Calculated properties

Compound & System & Theory & Remark & Quadrupole coupling C_Q of ¹⁷O [MHz] \\
\hline
amorphous InGaZnO4 & O atom (bonded to 1 In and 2 Ga; 2.65 Å from the defect) at an O vacancy (charge 0; the missing O was bonded to 2 In, 1 Ga and 1 Zn; nearest metals In at 1.8 Å, Zn at 1.9 Å, Ga at 2.2 Å, In at 2.7 Å and Zn at 3.2 Å) & LAK on r²SCAN geometries & such values missed their lab check; a learned potential made the glass & 5.58 \\